- InGaZnO4 in a low-density amorphous state at 5.24 g/cm³, O atom (neighbours Zn at 1.92 Å (which has 3 O), In at 2.14 Å (5 O), Zn at 2.25 Å (4 O), In at 2.37 Å (3 O); 2.11 Å from the defect) at an O vacancy holding one H (charge -1; as H on metal; the missing O was bonded to 1 In, 1 Ga and 1 Zn; nearest metals Zn at 1.6 Å, Ga at 2.1 Å, In at 2.7 Å, In at 3.6 Å and In at 3.7 Å): HSE06 ΔSCF on r²SCAN geometries (remark: not checked against measurements; a learned potential made the glass; metals trap two of the electrons, and in HSE06 such forms are almost never as stable as charge +1; includes a lasting rearrangement of the glass; without the cell's charged background, about 0.2 eV higher per unit of positive charge) ΔBE(O 1s) relative to the O mean in the defect-free film -0.17 eV
- interstitially incorporated W in amorphous Ti42Si8N50, relaxed from the largest voids, mean over sites: r²SCAN (remark: this method missed its lab check; a learned potential made the glass; the glass settled further at some sites; single hops understate the barrier to diffusion) E_m of the easiest single hop 1.73 eV, solution energy at the transition state of the lowest-barrier hop (bulk W reference) 2.81 eV
- Si(111) with a full monolayer of atomic H in atop positions, ordered monolayer of the alkene C14H12 (Si-H* + R-CH=CH2 → Si-CH2CH2R*, R = biphenyl-4-yl): rev-vdW-DF2 (remark: this kind of calculation missed its lab check) optimal packing density among 3.13, 3.91 and 5.21 (lowest energy per molecule) 3.91 molecules/nm²
- In-Ga-Zn oxide (amorphous, 3:1:1 metal atomic ratio), In atom (neighbours O at 2.11, 2.16, 2.25, 2.26, 2.35 and 2.36 Å; nearest metal In at 3.04 Å; 4.06 Å from the defect) at an O vacancy (charge +1; the missing O was bonded to 3 In; nearest metals In at 2.1 Å, In at 2.1 Å, In at 2.1 Å, Ga at 3.5 Å and In at 3.8 Å): r²SCAN (remark: not checked against measurements; a learned potential made the glass; this method's Ga and In couplings were 30 to 70% too small in two measured radicals; the isotropic part lacks core polarization; this form is never the stable one in HSE06) isotropic hyperfine parameter a for In-115 73.6 MHz, ¹¹⁵In hyperfine coupling tensor principal component (smallest in magnitude) 71.4 MHz, principal value of A(¹¹⁵In) with the second-largest magnitude 71.6 MHz, A_max(¹¹⁵In) (hyperfine principal value of largest magnitude) 77.8 MHz